At the optB88-vdW level, BaCaAg2P2 (P-3m1) (remark: doubtful: the gap is so narrow that the bands may be crossed or inverted) shows a computed band gap E<sub>g</sub> of 0.06 eV.
At the r2SCAN level, Al1 Lu1 (Pm-3m) shows a V/N of 21.3 Å^3/atom.
At the evGW0@r2SCAN level, Ga1 Li1 Pt1 Zr1 (F-43m) shows a computed band gap E<sub>g</sub> of 1.76 eV.
At the HSE06 level, Ba1 Ca2 O1 P2 Sr1 (I4mm) shows a computed minimum direct band gap of 1.488 eV.
According to PBEsol+SOC, Co3Ni (P-6m2) has an average DOS within approximately ±0.4 eV of the Fermi level of 1.041 states/eV per atom, a largest single-site spin moment (m<sub>max</sub>) of 1.627 μ_B and a magnitude of the largest atomic orbital magnetic moment of 0.071 μ_B.
According to PBEsol, Ba1 Mg1 O2 (P4/nmm) (remark: doubtful) has a m<sub>h</sub>* (harmonic average over directions) of 1.494 m0.
At the HSEsol level, Cr1 Li8 (I4/mmm) (lattice parameters set to CrAu<sub>8</sub> values) shows a magnetization M of 0.57 μB/atom.
According to r2SCAN+D3(BJ), ordered Mo<sub>0.5</sub>W<sub>0.5</sub>Se<sub>0.75</sub>S<sub>1.25</sub> (Cm) has a highest Γ-point phonon frequency of the simulation cell of 442.9 cm^-1 and an enthalpy of mixing ΔH<sub>mix</sub> from the P-6m2 end members MoWSe<sub>4</sub> and MoWS<sub>4</sub> of -2.186 meV per atom.
According to PBEsol, Ag1 Ca2 Mg3 (R-3m) (remark: without LO-TO splitting) has a highest optical phonon frequency at Γ of 303 cm^-1.
At the MN12-SX level, ordered Mg<sub>0.5</sub>Zn<sub>0.5</sub>O (Pmmn) ((100) biaxial strain, ε = +2%) shows a computed band gap E<sub>g</sub> of 4.17 eV. When Mg0.5Zn0.5O (alloy) is measured, the band gap is 4.5 eV (film, metastable solid solution).
At the r2SCAN level, Pt5 W1 (P-62m) (under 1.5 GPa pressure) shows a V/N of 15.2 Å^3/atom.
At the PBEsol level, As2 Be1 Cs4 (R-3m) shows a V/N of 41.4 Å^3/atom.
At the PET-MAD-S 1.6 (machine-learned potential) level, Cu4 La1 Pd1 (F-43m) (remark: without LO-TO splitting) shows a highest optical phonon frequency at Γ of 260 cm^-1.
According to HSE06, Ga1 In2 P2 Sb1 (Cm) has an average electron effective mass of 0.06 m0.
At the PBEsol level, Cs1 H2 N1 (P2<sub>1</sub>/m) shows a mass density of 3.600 g/cc, an average distance from each atom to its closest neighbor of 1.540 angstrom, a lattice parameter a of 5.098 angstrom, a b of 4.178 angstrom, a cell parameter along the c axis of 6.602 angstrom and a β (conventional cell) of 102.3 °. When Cs1 H2 N1 (tetragonal, P4/nmm) is measured, the density is 3.7 g/cm³ (298 K).
According to vdW-DF, Cu1 Ta1 (P-6m2) has a Debye temperature derived from elastic moduli of 250.2 K.